Calculated properties

Q: What does DFT (r2SCAN) give for K2Mg5B4N8 in C2/c?
A: The average volume per atom is 15.5 Å3/atom.

Q: What does DFT (r2SCAN) give for CaGe4O9 in C2?
A: The average volume per atom is 12.2 Å3/atom.